DFT results

HSE06 predicts that a near-interface N dangling bond back-bonded to three Al atoms in Al2O3/Al0.25Ga0.75N(0001) (1.1 Å into the Al0.25Ga0.75N from interface 2, the N face, (000-1), of Al0.25Ga0.75N against Al2O3, total charge 0, reaction: N-H + H′2 → N-H′ + HH′) (remark: one path at one site in one model; not checked against measurements) has an initial state (IS) energy with the noninteracting neutral passivated defect and H2 gas molecule as the reference of 1.00 eV, a saddle-point energy measured from the neutral passivated site and a gas-phase H2 molecule at infinite separation of 3.03 eV and a FS energy vs. lone neutral passivated center and H2(g) of 1.00 eV. HISS gives an O dangling bond (backed by one Hf) near the interface of amorphous HfO2 on monolayer MoS2 (1.4 Å into the amorphous HfO2 from interface 1, total charge 0, reaction: O-H + H′2 → O-H′ + HH′) (remark: one path at one site in one model; not checked against measurements) an initial state (IS) energy with the noninteracting neutral passivated defect and H2 gas molecule as the reference of 0.38 eV and a FS energy vs. lone neutral passivated center and H2(g) of 0.38 eV. RPBE predicts that Si_2O≡Si dangling bond near the Si(001)/HfSiO4 interface (0.7 Å into the Si from interface 1, the upper (001) face of Si against HfSiO4, total charge 0, reaction: Si-H + H′2 → Si-H′ + HH′) (remark: one path at one site in one model; the same calculation in HSE06 missed its lab check) has an initial state (IS) energy with the noninteracting neutral passivated defect and H2 gas molecule as the reference of 0.52 eV and a saddle-point energy measured from the neutral passivated site and a gas-phase H2 molecule at infinite separation of 2.54 eV. r²SCAN+rVV10 gives a Si dangling bond backed by two O and one Si near the SiO2/Si(111) interface (1.4 Å into the amorphous SiO2 from interface 1, total charge 0, reaction: Si-H + H′2 → Si-H′ + HH′) (remark: one path at one site in one model; the same calculation in HSE06 missed its lab check) an initial state (IS) energy with the noninteracting neutral passivated defect and H2 gas molecule as the reference of 0.04 eV, a saddle-point energy measured from the neutral passivated site and a gas-phase H2 molecule at infinite separation of 2.06 eV and a FS energy vs. lone neutral passivated center and H2(g) of 0.04 eV.